Computed values

When an O atom (bonded to 2 In, 1 Ga and 1 Zn; 3.39 Å from the defect) at an O vacancy holding one H (charge -1; as H on metal; the missing O was bonded to 1 In, 1 Ga and 1 Zn; nearest metals Zn at 1.6 Å, Ga at 2.1 Å, In at 2.7 Å, In at 3.6 Å and In at 3.7 Å) in reduced-density amorphous InGaZnO<sub>4</sub> (ρ = 5.24 g cm⁻³) is calculated with DFT (r2SCAN) (remark: such values missed their lab check; a learned potential made the glass; metals trap two of the electrons, and in HSE06 such forms are almost never as stable as charge +1; includes a lasting rearrangement of the glass), the quadrupole coupling C_Q of ¹⁷O is 2.31 MHz and the field-gradient asymmetry η is 0.53.